hexagonal TaN (tantalum mononitride) (P-62m), vacancy-assisted Sc migration, on Ta's site, paired with a vacancy of Ta | DFT-r2SCAN | Bader atomic charge of scandium in the transition-state configuration 1.77 e | local magnetic moment on Sc in the transition state 0 μ_B | defect relaxation volume in the saddle-point configuration 1.5 Å³ | shortest Sc-N interatomic distance at the saddle point 2.16 Å